Calculated properties

| Crystal | Space group | Case | Functional | Remark | Result |
|---|---|---|---|---|---|
| Sc<sub>6</sub>Ag<sub>5</sub>Cu | Immm, #71 | neutral Ag monovacancy (next to 6 Ag and 8 Sc), calculated in a cell of 24 atoms | DFT-r2SCAN | - | average outward breathing displacement of the defect's nearest neighbours -0.002 angstrom; maximum host-atom displacement 0.088 angstrom |
| CsNpCuS<sub>3</sub> | Cmcm, #63 | Ni substituting for Cu, 1 of 6 replaced | DFT-PBEsol | doubtful | a 3.906 angstrom; b-axis lattice constant 15.11 angstrom; unit-cell parameter c 10.05 angstrom; average of the 4 shortest interatomic distances from the doping site 2.245 angstrom; atomic volume change ΔΩ/Ω<sub>0</sub> -0.605 % |
| MoWPd<sub>2</sub>Pt<sub>2</sub> | Pmm2, #25 | - | rSCAN | doubtful: it includes the strain energy of another functional's geometry | E<sub>f</sub> -0.24 eV/atom |
| YScCSe | P63mc | (11-20) surface, 5.4 Å film | DFT-PBEsol | - | ionization potential 3.71 eV |
| (010) HfPt<sub>3</sub>Pd<sub>4</sub> surface | Immm, #71 | 6.0-Å-thick slab | r²SCAN+SOC | - | WF 4.85 eV |
| (110) RhGaO<sub>4</sub> surface | I4<sub>1</sub>md, #109 | 11.2-Å-thick slab | OFR2 | - | WF 7.01 eV |
| HfTa<sub>4</sub>Nb<sub>5</sub> | P4/mmm, #123 | - | DFT-r2SCAN | - | volume 18.4 Å³ per atom |
| LaRhGe | C2/m | - | PET-MAD-S 1.6 (machine-learned potential) | - | E<sub>f</sub> -0.96 eV/atom |
| karrooite (MgTi<sub>2</sub>O<sub>5</sub>) | - | P substituting for O (next to 1 Mg and 3 Ti), 1 of 30 replaced | SevenNet-l3i5 (machine-learned potential) | - | ΔE<sub>sub</sub> 6.58 eV |
| Nb6WRh | Pm-3 | neutral W vacancy, 32-atom cell | DFT-HSE06 | - | electronic density of states near the Fermi level (within about 0.4 eV) 0.774 states/eV per atom |
| zinc-blende GaSb | F-43m | B substituting for Ga, 1 in 16 | DFT-r2SCAN | - | a 6.075 angstrom; average of the 4 shortest interatomic distances from the doping site 2.356 angstrom; atomic volume change ΔΩ/Ω<sub>0</sub> -2.727 % |
| LaPdGa2Si | Imm2 | (100) surface, 8.4 Å film | DFT-HSE06 | - | calculated bandgap 0.00 eV |
| YTa2N4 | Cmcm | neutral C interstitial, 42-atom cell, from the pure elements | BLYP | doubtful: it includes the strain energy of another functional's geometry | formation energy E<sub>f</sub> 3.41 eV |
| (010) YNbO<sub>4</sub> surface | P2/c, #13 | 10.8-Å-thick slab | DFT-PBEsol | - | ionization potential 7.07 eV |
| NbFe<sub>2</sub>Te<sub>3</sub> | P2<sub>1</sub>/m, #11 | isolated sheet, 1 layer thick | rVV10 | - | electronic density of states near the Fermi level (within about 0.2 eV) 0.432 states/eV per atom; spin polarization ratio near the Fermi energy -12.63 %; largest on-site spin moment 2.425 μB |
| KZnAs | P-6m2, #187 | Si substituting for As, 1 of 12 replaced | r²SCAN+rVV10 | doubtful | ΔE<sub>sub</sub> 2.07 eV |
| (10-10) Mg<sub>2</sub>Ga surface | P-62m, #189 | 14.0-Å-thick slab | DFT-r2SCAN | - | WF 3.43 eV |
| (110) Fe<sub>4</sub>PdNi<sub>5</sub> surface | Pmmm, #47 | 8.2-Å-thick slab | DFT-r2SCAN | - | magnetic moment per atom 1.57 Bohr magnetons per atom |
| alpha-TiCr<sub>2</sub> | - | Mo substituting for Cr, 1 of 16 replaced | TM | - | electronic density of states near the Fermi level (within about 0.4 eV) 0.672 states/eV per atom |
| NbMoS4 | - | sheet, under +4% of biaxial strain in its plane | r²SCAN+rVV10 | - | WF 6.26 eV |
| AcLaS<sub>4</sub> | - | (010) slab, film thickness ~8 Å, plane indexed on the ordered lattice, Sc replacing the outermost Ac atoms | DFT-PBEsol | - | EA 3.71 eV |
| KAgSe | P4/nmm | (100) surface, 13.3 Å film | HSEsol | doubtful: it includes the strain energy of another functional's geometry | surface energy 0.37 J/m2 |
| FeZnSn<sub>2</sub>O<sub>6</sub> | R3, #146 | neutral O monovacancy (site 1 of 2), calculated in a cell of 40 atoms | WC | - | electronic density of states near the Fermi level (within about 0.4 eV) 0.351 states/eV per atom; spin polarization ratio near the Fermi energy -90.48 %; total magnetization of the cell 16.09 μB; largest on-site spin moment 3.655 μB |
| ZrMn<sub>6</sub>GaSn<sub>5</sub> | P-6m2, #187 | neutral Sn monovacancy (site 1 of 4), calculated in a cell of 39 atoms | PBEsol+DMFT | - | largest screened d-shell local moment in the paramagnetic phase 3.340 μB; highest instantaneous on-site magnetic moment of the d electrons 3.535 μB |